Q: What does r²SCAN give for NaCaBiMoO6 (P21)?
A: The shear modulus is 19 GPa and the Young's modulus is 48 GPa.